Calculated properties

When a dilute F solute in ZrTiC2 [R-3m] is calculated with r2SCAN, the enthalpy of solution of F substituting for C is -5.18 eV, the E_sol(F_C) at the solubility limit is -0.39 eV and the misfit volume of substitutional fluorine on the carbon sublattice is 3.2 Å^3.

We ran r2SCAN on Ni3Sb [Pm-3m, No. 221] (remark: the magnetic order is undecided) and found that its maximum local magnetic moment is 0.13 Bohr magnetons, its magnetization is 0.09 T, its magnitude of the spin polarization at the Fermi level is 21 % and its E(lowest non-FM order) − E(FM) is 1 meV per magnetic atom.

When PaSbO5 [Cmce, No. 64] is calculated with r2SCAN, the mass density is 7.36 g/cc, the energy relative to competing phases is 89 meV per atom and the cohesive energy (E_coh) is 5.92 eV per atom.

We ran r2SCAN+rVV10 on the (023) surface plane of Hf4GeC2 [Cmcm, No. 63] and found that its vacuum work function is 3.69 eV.

When ZrCuAgTe3 [C2/m, No. 12] is calculated with r2SCAN+rVV10, the ΔEf is -0.59 eV per atom.

When BiGa2Se4 [P4/nnc] is calculated with r2SCAN, the ΔEf is -0.64 eV per atom.

When InNbO4 [P2/c] is calculated with the study of doping limits (r2SCAN, against HSE06's band edges), the n-type doping limit below the conduction band minimum is 0.26 eV.

We ran r2SCAN on the (12-30) surface plane of hexagonal TbO3H3 and found that its surface energy γ is 0.44 J/m².

We ran r2SCAN on FeAg [P4/mmm] and found that its bulk modulus K is 128 GPa.

We ran r2SCAN on Mo4W4V3 [I4/mmm, No. 139] and found that its net magnetization is 0.00 μ_B/atom.

We ran r2SCAN+rVV10 on the (010) surface plane of AlCdSbS [Pca21, No. 29] and found that its semi-local DFT ionization potential (IP) is 5.14 eV and its electron affinity (semilocal DFT) is 3.56 eV.

When the (100) surface of LiGa3As2Te2 [P-4m2] is calculated with r2SCAN (remark: may be polar), the surface energy γ is 0.54 J/m².

We ran LDA on the (110) surface plane of fluorite-type Sn2Pt and found that its vacuum work function is 4.70 eV.

When Y11La4S22 [C2/m, No. 12] is calculated with r2SCAN+rVV10, the shear modulus of elasticity is 36 GPa and the elastic modulus (E) is 94 GPa.

We ran r2SCAN+rVV10 on the (110) surface plane of MgGeAs2 [I-42d, No. 122] and found that its IP is 5.44 eV.

We ran r2SCAN+rVV10 on MnN2O6 [Pa-3, No. 205] and found that its net magnetization is 0.00 μ_B/atom.

We ran r2SCAN on Rh7Mg [Fm-3m, No. 225] and found that its shear modulus of elasticity is 131 GPa and its elastic modulus (E) is 333 GPa.

We ran r2SCAN on Sc5CN4 [I4/m, No. 87] and found that its net magnetization is 0.00 μ_B/atom.

We ran HSE06+D3 on GaB31N32 [Imm2, No. 44] and found that its calculated band gap Eg is 5.64 eV.

We ran r2SCAN on CuPt2Sc [P4/mmm, No. 123] and found that its shear modulus of elasticity is 78 GPa and its elastic modulus (E) is 205 GPa.

When InGaS3 [P61] is calculated with r2SCAN+rVV10, the net magnetization is 0.00 μ_B/atom.

We ran HSE06 on Fe2GeO5 [P-1, No. 2] and found that its volume per atom is 11.1 Å³ per atom.

When Zn2PtPd6 [P42/mnm, No. 136] is calculated with r2SCAN, the ΔEf is -0.32 eV per atom.

We ran HSE06 on CaLiAsO4 [Cmcm, No. 63] and found that its calculated band gap Eg is 5.60 eV.